Calculated properties

When Zn2Cd3Te5 (I-4m2) is calculated with vdW-DF2, the incompressibility is 34 GPa.
We ran DD-r2SCANH on RbY2TlTe4 (P-6m2) and found that its calculated direct band gap is 3.022 eV.
When CaBiO2I (I4mm) is calculated with SOGGA11 (remark: without LO-TO splitting), the top zone-centre optical mode is 430 cm⁻¹.
When Nb4AuC2S (P-6m2) is calculated with BLYP, the average DOS within approximately ±0.2 eV of the Fermi level is 0.402 states/eV per atom.